Simulation summary

Ru impurity at the bcc-Mo Σ13(510)[001] STGB, substitutional at a Mo site 2.2 Å from the GB plane, one solute per 0.76 nm²
functional: r2SCAN
remark: this method missed its lab check
E_seg vs. substitutional solute in bulk Mo (E_seg < 0: segregation favored): -0.40 eV

MoO2Cl2 adsorbed on amorphous HfO2 with 6.7 F per nm², adsorbed as the whole molecule, 0.84 per square nanometre
functional: RPA@PBEsol//r2SCAN+rVV10
remark: not checked against measurements; one small patch, and a learned potential made the glass; the surface is metastable, as it has a lower form; at best metastable, as a reacted form is lower in r2SCAN+rVV10
ΔE_ads (negative means binding): -1.15 eV